DFT results

Formula & System & Theory & Total spin magnetic moment of the cell [Bohr magnetons] & Maximum site-projected spin moment [Bohr magnetons] \\
\hline
orthorhombic SiS$_2$ & P$_{\mathrm{S}}$, substitution level 1/24 & PBE+D3(BJ) & 1 & 0.313 \\